Calculated properties

* ZnTe (F-43m), Cd on Zn's site at the coherent twin boundary on (111), a rotation twin, charge 0: r2SCAN Bader charge on Cd at the site closest to the fault plane 0.59 e, distance between cadmium and its closest atom, for Cd on the site nearest the fault plane 2.796 Å, Bader charge of Cd far from the fault 0.58 e, nearest-neighbor distance of Cd far from the fault 2.794 Å, relaxation volume at a bulk-like site far from the fault plane 12.3 Å3